{"formula": "tetragonal Y₂HfN₃", "sg": "I4/mmm", "xc": "r²SCAN", "Re ε_r at 633 nm wavelength": -0.55, "imaginary part of the dielectric function at 633 nm": 0.70}
{"formula": "cubic Ba₂CdIrO₆", "sg": "Fm3̄m", "xc": "r²SCAN", "Bader partial charge averaged over Ba sites [e]": 1.61, "Bader partial charge averaged over Cd sites [e]": 1.39, "Bader partial charge averaged over Ir sites [e]": 2.27, "Bader partial charge averaged over O sites [e]": -1.15}
{"formula": "rhombohedral NiZrF₆", "sg": "R3̄", "xc": "r²SCAN+U", "spacing between the uppermost valence band and the next one of like spin [eV]": 0.00}
{"formula": "PrMg3", "sg": "Fm-3m", "xc": "r²SCAN", "ħω_p (intraband, unscreened) [eV]": 4.31, "energy of the lowest plasmon mode [eV]": 11.07, "interband transition threshold [eV]": 0.45, "plasmonic quality factor −ε_1/ε_2 at 633 nm": 0.05, "percentage of solar radiation absorbed by an opaque slab [%]": 44, "daylight transmission at 10 nm thickness [%]": 21}
{"formula": "monoclinic RhCu₃", "sg": "C2/m", "xc": "r²SCAN", "N(E_F) [per eV per atom]": 0.52}
{"formula": "rhombohedral Zr₂(PO₄)₃", "sg": "R3̄c", "xc": "r²SCAN", "ΔE_f [eV atom⁻¹]": -2.80}
{"formula": "orthorhombic CoPtCu", "sg": "Pmmn", "xc": "r²SCAN", "NN Co–Co separation [angstrom]": 2.49, "NN Cu–Cu separation [angstrom]": 2.53, "closest Co–Pt contact distance [angstrom]": 2.60}
{"formula": "tetragonal Zr₃Al", "sg": "I4/mmm", "xc": "r²SCAN", "reflectivity at 450 nm [%]": 54, "reflectivity at 550 nm [%]": 57, "reflectivity at 633 nm [%]": 55, "reflectivity at 650 nm [%]": 56}